Computed values

L12 Ni$_3$Pt [Pm$\bar{3}$m] by PBE -> net magnetic moment 0.60 μB/atom; vs experimental value: saturation moment per atom = 0.38 μB (Cu3Au type (L1_2), ordered, annealed, ordered; extrapolated to 0 K)
B20 manganese monosilicide, (001)-oriented surface, 6.8 Å thin film by PBE -> net magnetic moment 0.87 μB/atom
MnBi [P63/mmc], (11-20) surface, 6.3 Å film by WC -> net magnetic moment 1.82 μB/atom
RhCo [P4/mmm] by LDA -> net magnetic moment 0.87 μB/atom
Heusler Ni2MnSn [Fm-3m], (110) surface, 4.3 Å film by PBE -> net magnetic moment 1.14 μB/atom
Ni$_4$Fe$_3$ [C2/m], (001)-oriented surface, 17.4 Å thin film by PBE -> net magnetic moment 1.51 μB/atom
NiAs-type chromium monotelluride, (11$\bar{2}$0)-oriented surface, 6.2 Å thin film by PBE -> net magnetic moment 1.99 μB/atom
hexagonal FeMnP by PBEsol -> net magnetic moment 1.34 μB/atom